Computed values

According to r²SCAN, interstitial B at the coincidence interface of tetragonal MoSi2(110) with β-Si3N4(0001) (A = 0.53 nm² per solute, coincidence lattice of 3:1 surface meshes, azimuthal rotation 29.9°, Si3N4 strained by 3.1% and 2.8%) (remark: not checked against measurements; an idealized interface, with no sites tried inside the Si3N4) has a segregation energy for the energetically preferred site, interstitial solute in bulk MoSi2 as reference (negative = stable segregation) of -2.95 eV.
At the r²SCAN level, interstitial F at the coincidence interface of tetragonal MoSi2(110) with Ru(0001) (most stable interstitial site, one solute atom per 1.24 nm², matched at 7:19 surface cells, rotated by 4.2°, Ru strained by 1.6% and 1.3%) (remark: not checked against measurements; an idealized interface, with no sites tried inside the Ru) shows a solute segregation energy from a bulk interstitial position in MoSi2 (negative for binding) of -2.24 eV.